DFT results

Ni adatom on the Al-terminated (210) surface of CsCl-type NiAl, ideal surface with the energetically preferred termination by RPBE (remark: not checked against measurements) -> effective formation energy E_f,eff at T = 300 °C, referenced to the stoichiometric bulk 0.29 eV
extra Si atom adsorbed on the terminating Si layer of ThSi2-type LaSi2(112), ideal surface with the energetically preferred termination by RPBE (remark: not checked against measurements; this ideal face wouldn't be stable in equilibrium) -> effective formation energy E_f,eff at T = 300 °C, referenced to the stoichiometric bulk 0.04 eV